DFT results

* free-standing (111) slab of polar orthorhombic (Pca21) HfO₂ with 6 cation layers, polarization along c, 1×2 cell, OH⁻-capped positive face and H⁺-capped negative face with 2 of each per cell, 1 Si replacing Hf per 90 Å² cell, dopants at the film center: LDA on r2SCAN+rVV10 geometries (remark: not checked against measurements) energy of solution of silicon from α-cristobalite, releasing monoclinic HfO₂ 1.768 eV per Si